Sr<sub>2</sub>SeS (P4/mmm); LAK; alloy formation enthalpy from the Fm-3m parent compounds SrSe and SrS: 15.70 meV atom⁻¹
Sr<sub>4</sub>Se<sub>3</sub>S (Pm-3m); HSE03 (remark: doubtful: it includes the strain energy of another functional's geometry); alloy formation enthalpy from the Fm-3m parent compounds SrSe and SrS: 10.51 meV atom⁻¹